Task: estimate the r2SCAN+U result for SrBi3Fe3TiO12 in R3 (remark: without LO-TO splitting).
Answer: highest phonon wavenumber at q = 0 (without LO–TO splitting) 752 cm⁻¹

Q: What does r2SCAN+U give for BaCaMn2O5 in P4/mmm (remark: without LO-TO splitting)?
A: The highest phonon wavenumber at q = 0 (without LO–TO splitting) is 530 cm⁻¹.

Q: What does r2SCAN+U give for BiCrGeO6 in P42nm (remark: without LO-TO splitting)?
A: The highest phonon wavenumber at q = 0 (without LO–TO splitting) is 758 cm⁻¹.

Q: What does r2SCAN+rVV10 give for Nd2TeS2 in P-3m1 (remark: without LO-TO splitting)?
A: The highest phonon wavenumber at q = 0 (without LO–TO splitting) is 275 cm⁻¹.

Q: What does r²SCAN give for cesium potassium rhodium fluoride (Cs2KRhF6) in Fm-3m (remark: without LO-TO splitting)?
A: The highest phonon wavenumber at q = 0 (without LO–TO splitting) is 535 cm⁻¹.

Task: estimate the r²SCAN result for AgV2AsO8 in P-3m1 (remark: has imaginary modes; without LO-TO splitting).
Answer: highest phonon wavenumber at q = 0 (without LO–TO splitting) 1024 cm⁻¹

Task: estimate the r²SCAN result for Ni3GeSe2S2 in C2 (remark: without LO-TO splitting).
Answer: highest phonon wavenumber at q = 0 (without LO–TO splitting) 354 cm⁻¹

Task: estimate the r2SCAN+U result for MnFe(PO4)2 in Pmn2_1 (remark: without LO-TO splitting).
Answer: highest phonon wavenumber at q = 0 (without LO–TO splitting) 1204 cm⁻¹